DFT results

When a nearest-neighbor Au_Si–Te_Si pair in elemental silicon (charge 0, spin 1/2, about Cs symmetry, nucleus: Si with 3 Si at 2.32 Å and 1 Au at 2.35 Å, 2.35 Å from the atom with the most spin) is calculated with PBEsol on HSE06 geometries (remark: rough, as it's sensitive to the k-mesh; the isotropic part lacks core polarization), the Si-29 contact hyperfine constant is 10.6 MHz and the silicon-29 dipolar hyperfine coupling constant (A∥ − A_iso)/2 is 0.07 MHz.